Computed values

r2SCAN gives CrWCl5F in P1 (remark: not the ground state; doubtful: it includes the strain energy of another functional's geometry) an alloy formation enthalpy from the R-3 parent compounds CrWF6 and CrWCl6 of -15.16 meV atom⁻¹.

HSE06 gives Ta2MoVC4 in Pmm2 an average DOS within approximately ±0.2 eV of the Fermi level of 0.541 states/eV per atom.

r2SCAN gives Ti2NiAg in Fm-3m (on the lattice of Sc2NiAg) an average DOS within approximately ±0.2 eV of the Fermi level of 0.753 states/eV per atom, an average Fermi velocity of 3.031 10⁵ m/s, an electron spin polarization in an energy window around EF of 1.62 % and a maximum site-projected spin moment of 0.888 μB.

PBEsol predicts that HfRu4Zn2Ge in P4/mmm has a V/N of 14.0 Å3/atom.

HSE06 predicts that Ba2TlTaO6 in Fm-3m has a lattice parameter a of 8.410 Å, a ρ_calc of 8.441 g/cm³ and an average nearest-neighbor distance ⟨dNN⟩ of 2.204 Å. Measurements on it find a = 8.42 Å (ordered perovskite).

SevenNet-0 (machine-learned potential) predicts that Hg7STe6 in R-3m has a formation energy of -0.02 eV per atom.

LDA gives In3B2As5 in R3m a V/N of 21.6 Å3/atom.

OFR2 predicts that Ti2VC3 in P4/mmm has an average DOS within approximately ±0.4 eV of the Fermi level of 0.348 states/eV per atom.

optB86b-vdW predicts that MnZnSi in I4/mmm has a formation energy of -0.07 eV per atom.

r2SCAN predicts that NaBi2TaO6 in R3 (+3% (10-10) biaxial strain) has a unit-cell edge length c of 15.09 Å, a ρ_calc of 8.046 g/cm³, an average nearest-neighbor distance ⟨dNN⟩ of 2.073 Å, a shortest O–neighbor distance in the first coordination shell of 1.904 Å, a longest O–neighbour distance in the first coordination sphere of 2.529 Å and a perpendicular strain ε⊥ along the (10-10) normal of -2.479 %.

r²SCAN+rVV10 predicts that Pb3Se4 in C2/m has an average DOS within approximately ±0.2 eV of the Fermi level of 0.512 states/eV per atom.

vdW-DF3-opt1 predicts that Sr2PtH4 in I4/mmm has a bulk modulus B0 of 49 GPa.